First-principles data

When monoclinic CsKLi2Cd2O4 in Cm is calculated with hybrid DFT (HSE06), the calculated VBM–CBM gap is 2.73 eV. When the rhombohedral MoPd3(10-10) surface in R-3m (7.9 Å film) is calculated with DFT (r2SCAN), the calculated VBM–CBM gap is 0.00 eV. Measurements on Al0.2Ga0.8Sb (alloy, F-43m) find a band gap of 0.94 eV (300 K, cast ingot, p-type 8.6e17 to 2.8e18 cm-3, optical). We ran hybrid DFT (HSE06) on the (100) surface of Ga4AlSb5 in I-4 (19.4 Å film) and found that its calculated VBM–CBM gap is 1.19 eV. When the (100) surface of Ga5Al7 in C2/m (13.1 Å film) is calculated with DFT (r2SCAN), the calculated VBM–CBM gap is 0.00 eV. When the orthorhombic YCuO3(010) surface in Pbcm (18.2 Å film) is calculated with r2SCAN+rVV10, the calculated VBM–CBM gap is 0.79 eV. We ran BEEF-vdW on the (11-20) surface of Sc2BiTe in R-3m (6.2 Å film) and found that its calculated VBM–CBM gap is 0.00 eV. We ran B3PW91 on tetragonal ordered Hf0.25Zr0.75O2 in P422 and found that its calculated VBM–CBM gap is 5.84 eV. We ran DFT (r2SCAN) on Ba5SrTiO8 in Immm and found that its calculated VBM–CBM gap is 2.52 eV. We ran DFT (PBEsol) on Mg3SeTe2 in Cm (remark: doubtful: it relaxed to a cell whose proportions differ from the given one's by over 8%) and found that its calculated VBM–CBM gap is 2.04 eV. We ran optB86b-vdW on a nanosheet of tetragonal ThNAt in P4/nmm (2 layers) and found that its calculated VBM–CBM gap is 2.58 eV. When cubic MgRuNiAl in F-43m is calculated with HSE12, the calculated VBM–CBM gap is 0.00 eV. When the orthorhombic MoPt2(001) surface in Immm (8.3 Å film) is calculated with DFT-LDA, the calculated VBM–CBM gap is 0.00 eV.